{"compound": "Ga5AlN6", "space_group": "Cm", "system": "neutral Ga vacancy (site 4 of 5), 24-atom cell", "method": "GGA-PBE", "maximum site-projected spin moment [μ_B]": 0.517}
{"compound": "Ag2Cl6Re", "space_group": "R-3", "system": "2D slab, 1L", "method": "GGA-PBE", "maximum site-projected spin moment [μ_B]": 2.587}
{"compound": "CsNbWO6", "space_group": "Imma", "system": "neutral O vacancy (next to 2 Nb), 36-atom cell", "method": "r²SCAN", "maximum site-projected spin moment [μ_B]": 0.186}
{"compound": "ilmenite-type MnNiO3", "method": "r2SCAN+rVV10", "maximum site-projected spin moment [μ_B]": 2.708, "measured": "ordered moment 2.2 μB (for Mn, neutron diffraction)"}
{"compound": "MnPSeS2", "system": "sheet", "method": "GGA-PBEsol", "remark": "not the ground state", "maximum site-projected spin moment [μ_B]": 3.968}
{"compound": "CoGa2O4", "space_group": "I4_1/amd", "method": "GGA-PBEsol", "maximum site-projected spin moment [μ_B]": 2.448}
{"compound": "HfO4V", "space_group": "Cmmm", "method": "HSEsol", "maximum site-projected spin moment [μ_B]": 0.818}
{"compound": "MnO3Zr", "space_group": "R3c", "method": "GGA-PBEsol", "remark": "not the ground state", "maximum site-projected spin moment [μ_B]": 4.292}